DFT results

amorphous InGaZnO4 of low density (5.53 g/cm³), Zn atom (bonded to 4 O; 3.54 Å from the defect) at an O vacancy (charge 0; the missing O was bonded to 1 In, 1 Ga and 1 Zn; nearest metals Zn at 2.2 Å, In at 2.2 Å, Ga at 2.6 Å, Zn at 3.2 Å and Zn at 3.3 Å) by DFT (r2SCAN) (remark: not checked against measurements; a learned potential made the glass; it may ionize in a larger cell; with the core hole its sign may differ) → initial-state Zn 1s binding-energy shift (relative to its element's mean in the defect-free film) 0.17 eV, initial-state Zn 1s binding-energy shift (relative to the same atom without the defect) 0.05 eV